First-principles data

Calculations on a Zn atom (with a share of the trapped electrons; neighbours O at 2.07, 2.09 and 2.11 Å; nearest metal Zn at 2.79 Å; 1.62 Å from the defect) at an O vacancy (charge 0; the missing O was bonded to 1 In and 3 Zn; nearest metals Zn at 1.6 Å, In at 1.7 Å, Zn at 1.8 Å, Zn at 2.8 Å and Zn at 3.3 Å) in amorphous form of InGaZnO4 with HSE06 ΔSCF on r²SCAN geometries (remark: not checked against measurements; a learned potential made the glass; includes a lasting rearrangement of the glass) yield a core-level Zn 2p binding-energy shift (relative to its element's mean in the defect-free film) of 0.29 eV.